Calculated properties

BiHfSe in P3m1 was studied in r²SCAN+rVV10, where its Vzz at the Bi nucleus equals -76.6 ×10²¹ V/m², its Bi-site field-gradient asymmetry parameter equals 0.00, its absolute value of eQV_zz/h at the bismuth nucleus equals 781 MHz, its position of the highest-frequency peak in the bismuth NQR spectrum equals 130 MHz, its Vzz at the Hf nucleus equals -7.93 ×10²¹ V/m² and its Hf-site field-gradient asymmetry parameter equals 0.00.
Ti2NbRh3 in P4/mmm was studied in DFT (r2SCAN), where its Vzz at the Ti nucleus equals 0.47 ×10²¹ V/m², its Ti-site field-gradient asymmetry parameter equals 0.00, its absolute value of eQV_zz/h at the titanium nucleus equals 2.83 MHz, its position of the highest-frequency peak in the titanium NQR spectrum equals 0.606 MHz, its Vzz at the Nb nucleus equals -2.04 ×10²¹ V/m² and its Nb-site field-gradient asymmetry parameter equals 0.00.